Simulation summary

## bismuth cobalt gallium sulfide BiCo2GaS6 (P2_1/m, #11)
DFT (r2SCAN) results
volume per atom: 18.7 A^3/atom